Q: What does r²SCAN+rVV10 give for a C atom (in C2H6Al; bonded to 3 H and Al; one of 2 alike) of the adsorbed product of the step Ge-H* + AlMe3 → Ge-AlMe2* + CH4 on H-terminated Ge(100)-(2×1) (one H per dimer atom) (coverage 0.78 × 10¹⁴ cm⁻²) (remark: the product may have lower forms)?
A: The shortest C–H bond length is 1.09 angstrom, the max. C-H bond distance is 1.10 angstrom, the carbon–aluminum bond length is 1.95 angstrom and the height h above the top non-H atom of the adsorbate-free slab is 3.7 angstrom.

Task: estimate the DD-r²SCAN result for Nb on Zr's site next to interstitial H in monoclinic ZrO2 in P21/c (in its lowest form at each charge) (remark: not checked against measurements).
Answer: relaxation volume in charge state 0 -3.0 Å^3, biaxial strain coefficient of the formation energy, (001) plane, tensile strain positive, charge state q = 0 -11 meV/% and formation energy change per unit tensile strain under [100] uniaxial stress, defect charge 0 12 meV/%

Q: What does optB86b-vdW on r²SCAN geometries give for Sn diffusing by the vacancy mechanism in hexagonal TaB2 in P6/mmm, No. 191 (substitutional on the Ta site, paired with V_Ta) (remark: the same calculation in r2SCAN missed its lab check)?
A: The activation energy of diffusion at a fixed vacancy concentration is 4.65 eV.

Task: estimate the r²SCAN ΔSCF result for an O atom (bonded to 1 Zr at 2.02 Å and 3 Ti at 2.09 to 2.11 Å; 3.0 Å from the defect's centre; 1.1 Å outside the electrode's outer plane that the polarization points towards) at interstitial N (1.4 Å outside the electrode's outer plane that the polarization points towards) in a stack of orthorhombic Hf0.5Zr0.5O2 between TiN(111) electrodes (remark: atoms' shifts narrowly missed their lab check; one small model of the interface; the stack's own moments are left out; the oxide's binding energies are probably too high).
Answer: O 1s BE (vs. E_F, calibrated to one measured line) 531.24 eV

Task: estimate the HSE06 ΔSCF on HSE06+D3(BJ) geometries result for an O atom (bonded to 3 Hf at 2.09 to 2.19 Å; 3.1 Å from the defect's centre; 4.6 Å into the amorphous HfO2 from the interface) at an O vacancy (charge +2; 6.4 Å into the amorphous HfO2 from the interface) in a stack of a-HfO2 on monolayer WSe2 (remark: atoms' shifts narrowly missed their lab check; one small model of the interface; includes a wider rearrangement of the stack; an unsure alignment; atoms move off their sites; the defect has rebonded away from its first site).
Answer: change in the same atom's O 1s binding energy on introducing the defect 0.74 eV

Task: estimate the r²SCAN+rVV10 result for the reaction Ge-Se + H2O → Ge-OH + H-Se of one molecule with one Ge-Se bond in a-GeSe (bare glass before the molecule comes, one 2.4 Å Ge–Se bond chosen for a low-energy product, attacked Ge bonded to 4 Se, leaving Se bonded to 2 Ge at 94° to the reacting bond) (remark: a learned potential made the glass).
Answer: partial charge of the attacked germanium from Bader analysis 0.96 e and Bader effective charge of the departing Se atom -0.45 e

Q: What does rev-vdW-DF2 give for Nb in place of one Co atom in the top plane of the ferromagnetic Co(0001) surface?
A: The vertical offset of Nb above the highest atoms of the clean substrate is 0.21 angstrom, the deviation of the niobium atom from the regular lattice position is 0.21 angstrom, the nearest-neighbor Nb–Co distance is 2.53 angstrom, the Bader effective charge of Nb is 0.90 e, the net change in the slab magnetic moment is -5.0 Bohr magnetons and the maximum relaxation distance of any host atom is 0.05 angstrom.

Task: estimate the r²SCAN-D4/SMD//B3LYP-D4 result for HF-mediated Sn–O bond scission in the SnO2 model cluster Sn(OH)F2-OSn(OH)3 in water (explicit solvation by 3 extra H2O, etchant conc. 1 M, alternate mechanism to the lowest found, via initial addition of the new ligand to the metal) (remark: this method missed its lab check; the metal has fewer neighbors than in many solids, so may react far more easily than its film; the metal may hold too few waters; ωB97M-V's barriers on metals are below measured ones; forms with a further bridge, which can be much lower, were left out).
Answer: Gibbs free energy of activation ΔG‡ at 25 °C for the greatest climb from the reactants or any previously reached minimum 65.4 kJ mol⁻¹

Task: estimate the TASK result for a complex of one nitrogen vacancy and 2 hydrogen atoms near the interface of Si3N4 on the polar surfaces of GaN (depth 1.5 Å in a-Si3N4 from interface 1 with the Ga face (0001) of GaN) (remark: one site in one model; a metastable level in HSE06; the passivant doesn't stay bonded at the defect; the defect moves or rebonds away from this site; the same calculation in HSE06 missed its lab check).
Answer: thermodynamic charge transition level ε(+3/+2) referenced to the GaN valence band maximum 1.37 eV

Q: What does DFT-HSE06 give for Au on the Sn site in rutile SnO2 (overall spin moment 1 μB when the defect charge is 0, 2 μB when it is -1) (remark: the spin is unsure; such values missed their lab check)?
A: The 0 K emission peak width (FWHM) for capture of a VBM hole by the -1 charge state is 0.49 eV.

Q: What does CCSD(T)//ωB97X-D3(BJ) give for the vapor-phase conversion of WO(CH3)F3 and Al(CH3)3 into WO(CH3)2F2 and Al(CH3)2F by exchange of ligands (remark: not checked against measurements)?
A: The enthalpy change of the reaction at 298 K is -58.9 kJ mol⁻¹.

Q: What does DFT-PBEsol give for a rutile TiO2 supercell (8 formula units) containing 1 oxygen vacancy and 2 Sc substituting for Ti (lowest arrangement found, (110) film clamped to the lattice of RuO2, space group Imm2, the ideal rutile cell's axes a ≤ b) (remark: not checked against measurements; for one orientation of the dopants; the film keeps a shear from its dopants' order; undoped rutile TiO2 comes out much too soft; includes local shifts around the defects)?
A: The polarization estimated from nominal ionic charges is 12.9 μC/cm².